Simulation summary

r2SCAN+rVV10 run on Pb2CdI6 (P-3m1) finished: mass density = 5.96 g/cm^3, energy above the convex hull of competing phases = 12 meV per atom, cohesive energy per atom = 2.52 eV/atom
r2SCAN+U run on Ca2MnFeO5 (Ima2) finished: mass density = 4.07 g/cm^3
PBE run on LuSi2 (I41/amd) finished: mass density = 6.89 g/cm^3, energy above the convex hull of competing phases = 61 meV per atom, cohesive energy per atom = 4.91 eV/atom, DOS at the Fermi level = 0.41 per eV per atom; vs lab value: LuSi2 (phase not stated): density = 7.81 g/cm³ (X-ray density)
r2SCAN run on Mn6GaGe (I-4m2) finished: mass density = 7.06 g/cm^3, cohesive energy per atom = 3.40 eV/atom, DOS at the Fermi level = 0.52 per eV per atom
r2SCAN run on Mn2CoGa (R-3m) finished: mass density = 7.65 g/cm^3, cohesive energy per atom = 3.64 eV/atom, DOS at the Fermi level = 0.555 per eV per atom
r2SCAN run on CeIrIn5 (P4/mmm) finished: mass density = 9.09 g/cm^3, energy above the convex hull of competing phases = -48 meV per atom, cohesive energy per atom = 3.82 eV/atom, DOS at the Fermi level = 0.50 per eV per atom
r2SCAN run on Ta3Os3BeSi2 (P-62m) finished: mass density = 15.32 g/cm^3, energy above the convex hull of competing phases = 45 meV per atom, cohesive energy per atom = 7.37 eV/atom, DOS at the Fermi level = 0.38 per eV per atom
PBEsol run on cubic perovskite CaNiH3 finished: mass density = 4.02 g/cm^3, DOS at the Fermi level = 0.17 per eV per atom